Computed values

According to r²SCAN, a substitutional silicon impurity at the germanium site (site 1 of 3) in tetragonal Cu₄La₂Ge₃As (P4mm) (1 of 9 replaced) has a D(E) averaged from about 0.4 eV below to about 0.4 eV above E_F of 0.212 states/eV per atom.

At the r²SCAN level, monoclinic lanthanum zinc titanate (La₂ZnTiO₆) (P2₁/c) shows a ΔH_f of -3.27 eV/atom.

At the SevenNet-0 (machine-learned potential) level, a neutral F vacancy (site 2 of 3) in PdGaF6 (P-1) (32-atom cell, from the pure elements) shows an energy of formation of 2.03 eV.

According to OFR2, the (110) face of tetragonal Zn₂ZrMg (P4/mmm) (film 10.9 angstroms in thickness) has a D(E) averaged from about 0.2 eV below to about 0.2 eV above E_F of 0.701 states/eV per atom.

According to r²SCAN, Re substituting for Ga in hexagonal YGaO3 (P63cm) (1 in 6) has a net spin magnetic moment per cell of 4 μ_B.

According to AM05, orthorhombic Sn₂CoFeCu (Pmma) has a D(E) averaged from about 0.4 eV below to about 0.4 eV above E_F of 0.886 states/eV per atom, a degree of spin polarisation around E_F of -19.93 % and a largest on-site spin moment of 1.370 μ_B.

At the HSE06 level, a substitutional germanium impurity at the silicon site (5-fold site) in orthorhombic SnPt₄La₂Si₃ (C222) (1 of 9 replaced) shows a D(E) averaged from about 0.4 eV below to about 0.4 eV above E_F of 0.373 states/eV per atom.

At the PET-OMAD-S (machine-learned potential) level, the (110) surface of Ta2W2VC5 (I4/mmm) (8.7 Å film) shows an E_surf of 1.29 J/m^2.

At the PBEsol level, the (101̄0) face of hexagonal Y₂Mg₆Ca (P6/mmm) (film 15.6 angstroms in thickness) shows a D(E) averaged from about 0.2 eV below to about 0.2 eV above E_F of 1.047 states/eV per atom.

According to PBEsol, monoclinic GeSiC (Cm) has a D(E) averaged from about 0.4 eV below to about 0.4 eV above E_F of 0.193 states/eV per atom.

According to mBEEF, the (101̄1) face of trigonal InAg₆Ba₂ (P3̄m1) (film 8.2 angstroms in thickness) has a work function Φ of 3.28 eV.

According to r²SCAN+SOC, La substituting for Ba (16-fold site) in Ba5Al6 (P-6m2) (1 in 15) has a D(E) averaged from about 0.4 eV below to about 0.4 eV above E_F of 0.632 states/eV per atom.

According to PBEsol+DMFT, a substitutional magnesium impurity at the aluminum site in B2 ruthenium aluminide (1 of 16 replaced) has a long-time d-shell moment in the paramagnet (maximum over sites) of 0.150 μ_B and a maximum equal-time d-shell moment of 1.419 μ_B.

According to PBEsol, a substitutional copper impurity at the palladium site in tetragonal Ag₃PdHf₂ (P4mm) (1 of 4 replaced) has a D(E) averaged from about 0.4 eV below to about 0.4 eV above E_F of 0.407 states/eV per atom, a degree of spin polarisation around E_F of 1.11 % and a largest on-site spin moment of 0.130 μ_B.

At the rVV10 level, a free-standing 2D crystal of orthorhombic diphosphorus trisulfide (P₂S₃) (Pmn2₁) (3L) shows a cleavage energy of 0.28 J/m^2.

At the r²SCAN level, Hf5NbRu6 (Immm) shows an a of 4.553 Å, a b of 6.430 Å, a unit-cell parameter c of 13.65 Å, a density of 13.23 g cm⁻³, an avg. NN distance r_NN of 2.770 Å and a shortest interatomic contact of 2.764 Å.

At the OFR2 level, a substitutional zinc impurity at the copper site in monoclinic CuTi₅Sb₂ (C2/c) (1 of 4 replaced) (remark: doubtful: it includes the strain energy of another functional's geometry) shows a substitution energy E_sub of -0.43 eV.

According to PBEsol, monoclinic Ga₃V₄Ta₄Ge (P2/m) has an average volume per atom of 14.8 Å³ per atom.

At the PBEsol level, a substitutional titanium impurity at the tungsten site in tetragonal WTa₃ (P4/mmm) (1 of 8 replaced) shows a D(E) averaged from about 0.4 eV below to about 0.4 eV above E_F of 1.105 states/eV per atom.

According to PBEsol, the (112̄0) face of trigonal AlGa₃P₂Sb₂ (P3m1) (film 6.1 angstroms in thickness) has an E_vac − E_CBM of 4.70 eV.

At the MS-B86bl level, a substitutional manganese impurity at the cadmium site in tetragonal copper cadmium germanium selenide (1 of 4 replaced) shows a net spin magnetic moment per cell of 4.995 μ_B and a largest on-site spin moment of 4.360 μ_B.

According to MACE-MPA-0 (machine-learned potential), hexagonal Ca₃As₂P (P6̄2m) has a bulk modulus B_0 of 50 GPa.

According to HSE06, a substitutional sulfur impurity at the phosphorus site in trigonal Sr₃Na₃P₂Sb (P31m) (1 of 6 replaced) has a calculated widest gap in the density of states around E_F of 1.418 eV and a calculated electronic gap between occupied and empty levels of 0.000 eV.

At the BEEF-vdW level, the (100) face of orthorhombic Sc₂YN₃ (Pmmn) (film 9.7 angstroms in thickness) shows an ionization energy of 3.30 eV.